Simulation summary

A dilute Y dopant in FeB-type HfSi was studied in r2SCAN meta-GGA, where its heat of solution of Y on Hf's site equals -1.20 eV, its heat of solution of Y on Hf's site at saturation equals 0.60 eV, its change of volume by one atom of Y on Hf's site equals 7.9 Å³ and its binding energy of Y on Hf's site with a vacancy equals 0.06 eV.